First-principles data

amorphous In-Ga-Zn-O (In:Ga:Zn = 2:1:1), Ga atom (bonded to 5 O; 3.96 Å from the defect) at interstitial H (charge -1; as a hydroxyl; nearest metals In at 2.4 Å, Ga at 2.5 Å, In at 2.8 Å, In at 2.8 Å and In at 3.2 Å); LAK on r²SCAN geometries (remark: such values missed their lab check; a learned potential made the glass; it may ionize in a larger cell; metals trap two of the electrons, and in HSE06 such forms are almost never as stable as charge +1; includes a lasting rearrangement of the glass); ⁷¹Ga quadrupolar coupling constant C_Q 15.9 MHz
adsorbate-free Co(0001), surface Co atom (bonded to 9 Co, and to Hf of the adsorbate; 0.2 Å below the adsorbate-free surface's top heavy atom) beside intact adsorbed HfBr4, coverage 1.19 per nm²; PBEsol ΔSCF on r²SCAN+rVV10 geometries (remark: its lab check passed, but had no case like this; about the mean of a spin-split line); Co 2p3/2 core-level shift with respect to the substrate line 0.08 eV
reactant complex of the gas-phase protolysis Ru(EtCp)(dmpd) + HCOOH → Ru(HCOO)(dmpd) + EtCpH, singlet; EtCpH: 1-ethylcyclopentadiene, dmpd: 2,4-dimethylpentadienyl; ωB97X-D3(BJ); r_H–C (bond formed during the reaction) 3.54 Å; bond order (Mayer) of the H–C bond formed on going from reactants to products 0.00
prereaction complex for the ligand exchange GeCl3CH3(g) + Al(CH3)3(g) → GeCl2(CH3)2(g) + Al(CH3)2Cl(g), singlet; ωB97M-V//ωB97X-D3(BJ) (remark: not checked against measurements); enthalpy relative to the separated reactants at 298 K -27.8 kJ mol⁻¹
single absorbed water molecule (intact H₂O or 2 OH) in bulk amorphous Ga-Zn oxide, Ga:Zn = 1:1, at a site beside a void where it rests at charge 0 as two hydroxyls, with O bonded to Ga at 1.92 Å, Zn at 2.12 Å, and O bonded to Zn at 2.07 Å, Zn at 2.13 Å, Zn at 2.20 Å; DD-PBE0 (remark: a learned potential made the glass; not checked against measurements, and a related check on crystals missed; one site in one model; includes a lasting rearrangement of the glass); E(2 OH) − E(intact molecule) -0.81 eV
low-density amorphous InGaZnO4 (5.24 g/cm³), O atom (bonded to 1 In, 1 Ga and 2 Zn; 3.93 Å from the defect) at interstitial H (charge +1; as a hydroxyl; nearest metals Zn at 2.5 Å, Zn at 2.6 Å, Ga at 3.3 Å, Zn at 3.4 Å and In at 3.4 Å); DFT-r2SCAN (remark: not checked against measurements; a learned potential made the glass; includes a lasting rearrangement of the glass; without the cell's charged background, about 0.2 eV higher per unit of positive charge; with the core hole its sign may differ); ΔE_B(O 1s, initial state) with respect to the pristine-film O average 0.50 eV; change in the atom's initial-state O 1s binding energy on introducing the defect 0.09 eV
protonolysis reaction CrO2Cl2(g) + H2O2(g) → CrO2(OOH)Cl(g) + HCl(g); ωB97M-V//ωB97X-D3(BJ); Eckart tunneling coefficient of the highest-lying transition state at 100 °C 1; Eckart tunneling coefficient of the highest-lying transition state at 200 °C 1; Eckart tunneling coefficient of the highest-lying transition state at 300 °C 1; Eckart tunneling coefficient of the highest-lying transition state at 400 °C 1
Ge(100)-(2×1) with one SH and one H coadsorbed on each dimer in a non-alternating arrangement along the row, C atom (in C2H6In; bonded to 3 H and In; one of 2 alike) of the adsorbed product of the step S-H* + InMe3 → S-InMe2* + CH4, coverage 0.78 per nm²; r²SCAN+rVV10 (remark: the product may have lower forms); d_C-H 1.09 Å; d_C-In 2.16 Å; vertical distance above the highest heavy atom of the adsorbate-free surface 2.9 Å